crystal; case; method; remark; non-dissociative adsorption energy (negative if bound) [eV]
a-SiO2 (4.1 OH/nm²); MoOF4 adsorbed, 1.45 nm² supercell; HSE06-D3(BJ)//r²SCAN+rVV10; "not checked against measurements; one patch of a glass that a learned potential made; the slab has a lower form"; -0.99